Calculated properties

HSE06+D3 gives C4H4O2 (P21) a calculated band gap Eg of 5.04 eV. DFT-HSE06 predicts that orthorhombic VSe (Cmcm, #63) (+1.5% [010] uniaxial strain) has a calculated band gap Eg of 2.26 eV. SCAN gives half-Heusler TiNiGe (F-43m) a calculated band gap Eg of 0.74 eV. DFT-PBEsol predicts that PNi2GaO6 (R3) has a calculated band gap Eg of 1.07 eV. DFT-HSE06 predicts that ScTi2N3 (P-3m1) has a calculated band gap Eg of 0.00 eV. DFT (LDA) gives tetragonal Ti₃Ta₅ (P4/mmm, #123) a calculated band gap Eg of 0.00 eV. BEEF-vdW predicts that Zr3Ge2SiN8 (R3m) has a calculated band gap Eg of 0.00 eV. mBJ gives monoclinic InAl₂As₃ (Cm, #8) (Imm2-ordered) a calculated band gap Eg of 1.93 eV. DFT-HSE06 predicts that orthorhombic Y₂Fe₂In (Cmmm, #65) (biaxially strained by +1.6% in the (010) plane, cell otherwise fixed) has a calculated band gap Eg of 0.00 eV. DFT-r2SCAN predicts that ZrMoSn2S8 (C2/m) (-1.2% uniaxial strain along [100]) has a calculated band gap Eg of 0.00 eV. WC gives orthorhombic TiW₂Ga₃ (Cmmm, #65) a calculated band gap Eg of 0.00 eV. r²SCAN+D3(BJ) predicts that triclinic CdClI (P1̄, #2) has a calculated band gap Eg of 3.04 eV.